Simulation summary

| crystal | space group | functional | net spin moment [μ_B/atom] |
|---|---|---|---|
| Sn3O2F2 | Pbcn, #60 | r2SCAN+rVV10 | 0.0 |
| Sn3Si2O(PO4)6 | R-3, #148 | r²SCAN | 0.0 |